Ge4BiSb3S4Te6 (Cm) was studied in r2SCAN+rVV10 (remark: doubtful: it includes the strain energy of another functional's geometry), where its formation energy equals -0.11 eV per atom.

Within r²SCAN, CuGe2P3 (Cc) is found to have a formation energy of -0.14 eV per atom.

orthorhombic CsCuBi2S4 (Cmcm, orthorhombic) was studied in r2SCAN+rVV10 (remark: doubtful: it includes the strain energy of another functional's geometry), where its formation energy equals -0.73 eV per atom.

Within r2SCAN+rVV10, Mg4NbPd5 (P4/mmm) (remark: doubtful: it includes the strain energy of another functional's geometry) is found to have a formation energy of -0.60 eV per atom.